cubic indium sesquioxide, nitrogen substituting for oxygen, charge +3, spin 1, about C1 symmetry, nucleus: In with 5 O at 2.09 to 2.19 Å, 3.43 Å from the atom with the most spin; PBEsol on HSE06 geometries (remark: the isotropic part lacks core polarization); isotropic part of the ¹¹⁵In hyperfine interaction: 0.47 MHz; axial component of the ¹¹⁵In hyperfine tensor, (A∥ − a<sub>iso</sub>)/2: 2.60 MHz